Simulation summary

NbWCN (space group P3m1), (11-20) surface, 4.4 Å film by DFT (r2SCAN) => average nearest-neighbor distance ⟨d_NN⟩ 2.076 Å, separation of the film's two opposite outermost atomic planes 2.858 Å, shortest interatomic distance 2.016 Å
stishovite (SiO2), (110) facet, film thickness 11.9 Å by DFT (r2SCAN) => average nearest-neighbor distance ⟨d_NN⟩ 1.725 Å, separation of the film's two opposite outermost atomic planes 11.31 Å, shortest interatomic distance 1.664 Å
Ni2B (space group I4/mcm), (101) facet, film thickness 6.5 Å by DFT (PBE) => average nearest-neighbor distance ⟨d_NN⟩ 2.023 Å, separation of the film's two opposite outermost atomic planes 5.247 Å, shortest interatomic distance 1.954 Å
Au (space group Fm-3m), (111) surface, 14.2 Å film by DFT (r2SCAN) => average nearest-neighbor distance ⟨d_NN⟩ 2.907 Å, separation of the film's two opposite outermost atomic planes 11.91 Å, shortest interatomic distance 2.897 Å
3R-InCuO2, (11-20) facet, film thickness 8.3 Å by DFT (PBEsol) => average nearest-neighbor distance ⟨d_NN⟩ 1.891 Å, separation of the film's two opposite outermost atomic planes 6.584 Å, shortest interatomic distance 1.800 Å
rock-salt TiC (space group Fm-3m), (001) surface, 8.6 Å film by DFT (PBEsol) => average nearest-neighbor distance ⟨d_NN⟩ 2.104 Å, separation of the film's two opposite outermost atomic planes 6.519 Å, shortest interatomic distance 2.069 Å
Sb2S3 (space group C2/m), freestanding sheet, thickness of 2 layers by PBE+D3(BJ) => average nearest-neighbor distance ⟨d_NN⟩ 2.508 Å, thickness t measured between outermost atomic centres 15.63 Å, mean spacing of neighbouring layers 9.012 Å
SnS2 (space group I-42d), (110) facet, film thickness 6.5 Å by DFT (PBE) => average nearest-neighbor distance ⟨d_NN⟩ 2.340 Å, separation of the film's two opposite outermost atomic planes 6.400 Å, shortest interatomic distance 2.231 Å